monoclinic O₅TaV (space group P2/m) by r²SCAN => mean bond length at the Ta site for 5-fold coordination 1.929 Å
monoclinic Al₂NbO₈Ta (space group Cm) by PBE => mean bond length at the Ta site for 5-fold coordination 1.962 Å, mean bond length at the Nb site for 5-fold coordination 1.959 Å
monoclinic tantala (space group C2/m) by PBE => mean bond length at the Ta site for 5-fold coordination 1.943 Å